DFT results

Calculations on TiHfS2Se2 [P-3m1] (at 6 GPa) with LDA+SOC yield a DOS within ~0.2 eV of E_F of 0.224 states/eV per atom.
Calculations on ε-InSe [P-6m2] (+0.5% uniaxial strain along [11-20]) with MACE-MPA-0+D3(BJ) (machine-learned potential) yield a cell volume per atom of 30.3 Å^3/atom.
Calculations on orthorhombic GeSi4C5 [Imm2, No. 44] with r²SCAN (remark: doubtful) yield a m_e* of 0.29 m0.
With r²SCAN, we obtain for tetragonal intermetallic NiInCu2 [I-4m2, No. 119] a lowest zone-center optical phonon frequency (negative if imaginary) of 128.0 cm-1, a phonon-limited basal-plane resistivity at 300 K of 6.542 μΩ-cm, a c-axis resistivity due to electron-phonon scattering at 300 K of 5.503 μΩ-cm, a dimensionless electron–phonon coupling λ_el-ph of 0.253 and a 300 K electron mean free path of 12.99 nm.
Calculations on trigonal titanium niobium aluminum carbide (TiNbAlC) [P-3m1, No. 164] with PBEsol yield a phonon-limited basal-plane resistivity at 300 K of 13.95 μΩ-cm, a c-axis resistivity due to electron-phonon scattering at 300 K of 131.7 μΩ-cm, a dimensionless electron–phonon coupling λ_el-ph of 0.185 and a 300 K electron mean free path of 12.58 nm. As measured, TiNbAlC (P63/mmc) has a resistivity of 78 μΩ cm (300 K).
With HSE06, we obtain for cubic intermetallic Ba2SrMg [F-43m, No. 216] a B_0 of 12 GPa.
With HSE06, we obtain for hexagonal intermetallic SrAg5 [P6/mmm, No. 191] (+3% (11-20) biaxial strain) (remark: without LO-TO splitting) an ω_max(Γ) of 176 cm-1.
With PBEsol, we obtain for tetragonal nickel palladium silicide (Ni7PdSi4) [I-42m, No. 121] a density of 6.986 g/cm3, an average nearest-neighbour interatomic distance of 2.282 angstrom, a lattice parameter a of 5.196 angstrom, a c-axis length of 11.09 angstrom and a mean first-shell distance ⟨R⟩ for the Ni site of 2.497 angstrom.